Computed values

NaBi(SO4)2 (space group C2/m) was studied in G0W0 with spin-orbit coupling, where its theoretical band gap equals 5.60 eV.